Calculated properties

Task: estimate the r²SCAN+rVV10 result for Sc2SnI2 (R-3m).
Answer: calculated band gap E$_g$ 0.0 eV

Task: estimate the r²SCAN+rVV10 result for CsRh(SeO$_4$)$_2$ (No. 147).
Answer: volumetric mass density 4.59 g/cc, E$_{hull}$ (compound itself excluded from the hull) 3 meV/atom and E$_{coh}$ 3.92 eV atom⁻¹

Task: estimate the r²SCAN+rVV10 result for Na2PtBr6 (P21/c).
Answer: cell volume per atom 27 Å³ per atom

Q: What does r²SCAN+D4 give for ordered SbI$_{1.5}$Cl$_{1.5}$ (No. 146)?
A: The magnetization M is 0.0 μ_B/atom.